## BaNiGe₂ in R3̄m
MACE-MPA-0 (machine-learned potential) results
stiffness matrix element C44: 38.32 GPa
ν_H: 0.281
v_L (polycrystal): 4.059 km/s
transverse acoustic velocity v_T in polycrystalline form: 2.239 km/s
Debye characteristic temperature from elastic data: 263.2 K

## Ba₄CuAuSb₂ in P4/mmm
PET-OMat-S (machine-learned potential) results
stiffness matrix element C44: 11.59 GPa
ν_H: 0.286
v_L (polycrystal): 2.818 km/s
transverse acoustic velocity v_T in polycrystalline form: 1.542 km/s
Debye characteristic temperature from elastic data: 155.2 K

## MgHgCdSe₃ in P3m1
PET-OMAD-S (machine-learned potential) results
stiffness matrix element C44: 11.52 GPa
ν_H: 0.375
v_L (polycrystal): 3.397 km/s
transverse acoustic velocity v_T in polycrystalline form: 1.520 km/s
Debye characteristic temperature from elastic data: 168.7 K

## Na2Zn2GeSn in P-6m2
PET-OMat-S (machine-learned potential) results
stiffness matrix element C44: 16.22 GPa
ν_H: 0.264
v_L (polycrystal): 3.609 km/s
transverse acoustic velocity v_T in polycrystalline form: 2.044 km/s
Debye characteristic temperature from elastic data: 244.7 K

## Co₂NiAl₃ in P3m1
SevenNet-0 (machine-learned potential) results
stiffness matrix element C44: 38.11 GPa
ν_H: 0.359
v_L (polycrystal): 5.996 km/s
transverse acoustic velocity v_T in polycrystalline form: 2.814 km/s
Debye characteristic temperature from elastic data: 395.5 K

## CoPt2Cu in P4/mmm
PET-OMat-S (machine-learned potential) results
stiffness matrix element C44: 96.99 GPa
ν_H: 0.315
v_L (polycrystal): 4.325 km/s
transverse acoustic velocity v_T in polycrystalline form: 2.249 km/s
Debye characteristic temperature from elastic data: 313.4 K

## Ca₂MgAg₄Zn₃ in P4̄m2
PET-MAD-S 1.6 (machine-learned potential) results
stiffness matrix element C44: 22.44 GPa
ν_H: 0.412

## Fe₂Pb in P3̄m1
PET-OMat-S (machine-learned potential) results
stiffness matrix element C44: 5.34 GPa
ν_H: 0.447
v_L (polycrystal): 3.150 km/s
transverse acoustic velocity v_T in polycrystalline form: 0.974 km/s
Debye characteristic temperature from elastic data: 130.9 K

## Gd3NiAl3Ge2 in P-62m
MACE-MPA-0 (machine-learned potential) results
stiffness matrix element C44: 71.13 GPa
ν_H: 0.250
v_L (polycrystal): 4.521 km/s
transverse acoustic velocity v_T in polycrystalline form: 2.609 km/s
Debye characteristic temperature from elastic data: 318.0 K

## RbGaBiH in P3m1
r²SCAN results
stiffness matrix element C44: 13.73 GPa
ν_H: 0.240
v_L (polycrystal): 2.849 km/s
transverse acoustic velocity v_T in polycrystalline form: 1.667 km/s
Debye characteristic temperature from elastic data: 181.6 K

## Pb₂AlNbO₆ in Fm3̄m
r²SCAN results
stiffness matrix element C44: 115.7 GPa
ν_H: 0.277
v_L (polycrystal): 6.094 km/s
transverse acoustic velocity v_T in polycrystalline form: 3.383 km/s
Debye characteristic temperature from elastic data: 489.0 K

## CaYAu₂Sn₂ in P3̄m1
PET-MAD-S 1.6 (machine-learned potential) results
stiffness matrix element C44: 28.93 GPa
ν_H: 0.284
v_L (polycrystal): 3.344 km/s
transverse acoustic velocity v_T in polycrystalline form: 1.835 km/s
Debye characteristic temperature from elastic data: 210.3 K